First-principles data

formula; space group; functional; E_onset (α = 10 μm⁻¹) [eV]; spectral reflectance at 589 nm [%]; refractive index at 589 nm; k (589 nm); refractive index at 193 nm; k (193 nm)
rhombohedral Ag3TeSe3F; R3m, rhombohedral; DFT (PBEsol); 1.223; 27.62; 2.789; 1.028; 2.121; 1.560